Computed values

We ran DFT-PBEsol on the (001) surface of YbNi4As2 (space group P42/mnm) (7.4 Å film) and found that its density of states within about 0.2 eV of the Fermi energy is 1.396 states/eV per atom.
When a (10$\bar{1}$0) surface slab of Ca$_3$IrAl$_3$Si$_2$ (thickness: approx. 12 Å, indexing: ordered cell, substitution: Mg for outermost Ca) is calculated with DFT-HSE06, the density of states within about 0.2 eV of the Fermi energy is 0.362 states/eV per atom.
When the (0001) surface of TiIr3 (space group P63/mmc) (8.8 Å film) is calculated with DFT-PBEsol, the density of states within about 0.2 eV of the Fermi energy is 1.254 states/eV per atom.
When a (110) surface slab of MnRhTe (thickness: approx. 11 Å, indexing: ordered cell, substitution: Cd for outermost Mn) is calculated with vdW-DF2, the density of states within about 0.2 eV of the Fermi energy is 0.527 states/eV per atom, the spin polarization near the Fermi level is 58.69 % and the highest spin moment of any atom is 3.537 μ_B.
We ran HSEsol on the (100) surface of Rh4CoNi5 (space group C2/m) (12.8 Å film) (remark: doubtful: the run may have ended in a false, metastable or unconverged electronic or spin state) and found that its density of states within about 0.2 eV of the Fermi energy is 0.377 states/eV per atom and its spin polarization near the Fermi level is -34.65 %.
We ran DFT (LDA) on a (001) surface slab of ScGaAl (thickness: approx. 8 Å, indexing: ordered cell, substitution: In for outermost Ga) and found that its density of states within about 0.2 eV of the Fermi energy is 0.639 states/eV per atom.
When the (110) face of CsCl-type UAs (12.2 Å thick film) is calculated with DFT-PBEsol, the density of states within about 0.2 eV of the Fermi energy is 2.463 states/eV per atom and the spin polarization near the Fermi level is 83.58 %.
When the (101) face of ThCr2Si2-type SrRh$_2$As$_2$ (11.4 Å thick film) is calculated with DFT-HSE06, the density of states within about 0.2 eV of the Fermi energy is 0.256 states/eV per atom.
We ran DFT-HSE06 on the (101) face of BaScP (space group P4/nmm) (7.8 Å thick film) and found that its density of states within about 0.2 eV of the Fermi energy is 0.905 states/eV per atom.
When the (001) face of WPd$_{12}$ (space group Im$\bar{3}$) (7.3 Å thick film) is calculated with DFT-PBEsol, the density of states within about 0.2 eV of the Fermi energy is 1.157 states/eV per atom.
We ran DFT-PBEsol on the (11$\bar{2}$0) face of SrNbO$_3$ (space group R$\bar{3}$c) (8.5 Å thick film) and found that its density of states within about 0.2 eV of the Fermi energy is 0.386 states/eV per atom.
We ran MS-B86bl on the (11$\bar{2}$0) face of TaNiSi (space group R$\bar{3}$m) (5.8 Å thick film) and found that its density of states within about 0.2 eV of the Fermi energy is 0.753 states/eV per atom.